r2SCAN+rVV10 gives the etch step (*Ge)(*Si)(*SiF)SiF + HF(g) → (*Si)(*SiF)SiF2 + *GeH (HF breaking the Si-Ge back bond; Ge in place of one of the site's Si neighbours) on fluorine-passivated Si(100)-2×1 surface with one fluorine atom on each dimer atom (1.18 nm² cell) a Si-F distance at the transition state (a bond that the reaction forms) of 1.89 Å, a Ge-H distance at the transition state (a bond that the reaction forms) of 1.99 Å, a scissile F–H bond length in the transition structure of 1.04 angstrom, a scissile Si–Ge bond length in the transition structure of 2.83 angstrom and a lower bound on the imaginary frequency of the transition state of 340 1/cm.
r2SCAN+rVV10 predicts that the etch step (*O)2SiF2 + CH3F(g) → (*O)SiF3 + *OCH3 (CH3F breaking the Si-O back bond) on F-terminated α-quartz SiO₂(0001) (9.7 F/nm²) (1.44 nm² cell) has a Si-F distance at the transition state (a bond that the reaction forms) of 1.71 Å, a O-C distance at the transition state (a bond that the reaction forms) of 2.18 Å, a scissile F–C bond length in the transition structure of 2.14 angstrom, a scissile Si–O bond length in the transition structure of 1.72 angstrom and a lower bound on the imaginary frequency of the transition state of 437 1/cm.
r2SCAN+rVV10 gives the etch step (*N)2(*NH)Si(OCH3) + HF(g) → (*N)2(*NH)SiF + CH3OH(g) (HF replacing OCH3) on β-Si3N4(0001) with 6.0 NH2 and 6.0 NH per nm² (1.50 nm² cell) a Si-F distance at the transition state (a bond that the reaction forms) of 2.23 Å, a O-H distance at the transition state (a bond that the reaction forms) of 1.05 Å, a scissile F–H bond length in the transition structure of 1.30 angstrom, a scissile Si–O bond length in the transition structure of 1.95 angstrom and a lower bound on the imaginary frequency of the transition state of 285 1/cm.
r2SCAN+rVV10 gives the etch step (*Ge)(*GeH)(*Si)SiF + HF(g) + H2O(g) → (*Ge)(*Si)SiF2 + *GeH2 + H2O(g) (HF breaking the Si-Ge dimer bond, with H2O as the proton's relay) on H-terminated Si₀.₅Ge₀.₅(100)-(2×1) surface with one H per dimer atom (at a site where one Si atom starts bonded to F at 1.61, Si at 2.36, Ge at 2.39, Ge at 2.45 Å, 1.22 nm² cell) (remark: one random arrangement of the alloy; the saddle covers only a later part of the step) a r(Si-F) at the TS, bond formed of 1.67 angstrom, a r(O-H) at the TS, bond formed of 1.01 angstrom, a r(Ge-H) at the TS, bond formed of 2.16 angstrom, a r(F-H) at the TS, bond broken of 1.53 angstrom, a r(O-H) at the TS, bond broken of 1.03 angstrom and a r(Si-Ge) at the TS, bond broken of 3.37 angstrom.